Formula & Space group & Method & Result \\
\hline
FeIn$_2$O$_4$ & I4$_1$/amd & r²SCAN+U & total magnetic moment per atom 0.00 μB/atom \\
BaFeCu$_2$As$_2$ & Cmcm & DFT-r2SCAN & volume 19.8 A^3/atom \\
BeSiN2 & P-4m2 & AFQMC on cohesion (with the RPA's size correction) & auxiliary-field QMC cohesive energy E$_{coh}$ 5.89 eV atom⁻¹; correlation share of E$_{coh}$ 33 % \\
TaCo$_4$P$_3$ & Imm2 & DFT-r2SCAN & total magnetic moment per atom 0.00 μB/atom \\
Sr$_2$InTaO$_6$ & Fm$\bar{3}$m & DFT-PBE & total magnetic moment per atom 0.00 μB/atom \\
Bi$_2$GeO$_4$F$_2$ & I4/mmm & DFT-PBE & theoretical smallest valence-to-conduction band separation at the same k-point 1.49 eV \\
KTaWN$_4$ & I$\bar{4}$ & r²SCAN+rVV10 & total magnetic moment per atom 0.00 μB/atom \\
Ca$_3$HfTe$_2$Br$_6$ & R$\bar{3}$m & r²SCAN+rVV10 & volume 32.0 A^3/atom \\